| crystal | symmetry | method | reflectivity for light of wavelength 450 nm [%] | reflectivity for light of wavelength 550 nm [%] | reflectivity for light of wavelength 633 nm [%] | reflectivity for light of wavelength 650 nm [%] |
|---|---|---|---|---|---|---|
| W5V6Ge | Immm | r²SCAN | 53 | 55 | 58 | 58 |
| Al4Pt2Rh | R-3m | r²SCAN | 47 | 60 | 58 | 57 |
| CaSc3Au4 | R-3m | r²SCAN | 33 | 38 | 51 | 53 |
| RuMnP | P-62m | r²SCAN | 52 | 50 | 49 | 49 |